Compound & Symmetry & Case & Theory & Remark & Result \\
\hline
monoclinic Na2Hf2O5 & C2/m & ε_[100] = +0.75%, uniaxial & HSE06 hybrid DFT & - & theoretical electronic band gap 5.05 eV \\
trigonal Pb2P2Te5 & P-3m1 & - & BEEF-vdW & doubtful: the gap is so narrow that the bands may be inverted & effective mass of electrons 0.10 m_e \\
Li2RaPbSe4 & I-42m & - & HISS & - & compression modulus 33 GPa \\
rhombohedral NaLi2BiCl6 & R3 & - & AM05 & - & direction-averaged hole mass m_h (harmonic mean) 2.407 m_e \\
NaCl-type lanthanum monoxide & - & (001) biaxial strain, ε = -1.5% & HSE06 hybrid DFT & - & density of states N(E) averaged over approximately E_F ± 0.2 eV 0.396 states/eV per atom; Fermi-surface average of v_F 9.039 10⁵ m/s \\
cubic HfRuAl2 & F-43m & - & DFT (PBEsol) & - & compression modulus 165 GPa \\
trigonal CaInCrF6 & P312 & - & DFT-LDA & - & magnetization M 0.33 Bohr magnetons per atom \\
trigonal NbMoSe3Te & P3m1 & (0001) biaxial strain, ε = -2% & HSE06+D3(BJ) & - & volume 19.8 Å3/atom \\